{"formula": "CdAl4As4S", "sg": "R3m", "xc": "PBEsol", "static dielectric constant": 11.3}
{"formula": "Rb2CuAgZn2Se4", "sg": "C2/m", "case": "-1.6% uniaxial strain along [100]", "xc": "PBEsol", "lowest optical phonon at the zone centre (negative if imaginary) [cm⁻¹]": 14.86, "mean electronic relative permittivity": 5.861, "long-wavelength refractive index (mean over directions)": 2.421}
{"formula": "CuGa2AsS2", "sg": "I-4m2", "xc": "PBEsol", "bulk modulus [GPa]": 79}
{"formula": "CsRbLu2O4", "sg": "P-6m2", "xc": "HSE06", "calculated smallest direct gap [eV]": 4.621}
{"formula": "Be2Zn3Se4Te", "sg": "Imm2", "xc": "r2SCAN", "remark": "without LO-TO splitting", "highest zone-center phonon [cm-1]": 528}
{"formula": "BaTiP2O8", "sg": "P-3m1", "xc": "LDA", "electron effective mass [m_e]": 1.04}
{"formula": "Hf2CrMn3", "sg": "R-3m", "xc": "PBEsol", "elastic constant C13 [GPa]": 158.0, "elastic constant C33 [GPa]": 319.4, "elastic constant C44 [GPa]": 61.46, "largest spin moment on one atom [μB]": 0.874, "Poisson's ratio (Hill average)": 0.348, "longitudinal speed of sound in a polycrystal [km/s]": 5.010}
{"formula": "Rb2AuH5", "sg": "I4mm", "xc": "PBEsol", "elastic constant C33 [GPa]": 21.15, "elastic constant C44 [GPa]": 7.00, "Poisson's ratio (Hill average)": 0.285, "longitudinal speed of sound in a polycrystal [km/s]": 2.340, "transverse speed of sound in a polycrystal [km/s]": 1.283, "elastic Debye temperature [K]": 158.8}